Computed values

formula & space group & functional & result \\
\hline
Ni10ZnP3 & P-3m1 & r2SCAN & worst-axis resistivity scaling figure of merit ρ$_{0}$ × λ 35.8 ×10⁻¹⁶ Ω m² \\
Ag5 Ca2 F12 & P-1 & r2SCAN shifted to the HSE06 gap & n$_{∞}$ 2.00; high-frequency dielectric constant 4.02; refractive index at 589 nm 1.94; double refraction at long wavelengths 0.558; Δn(589 nm) 0.228; energy at which direct absorption first reaches 1 per micrometre 1.81 eV \\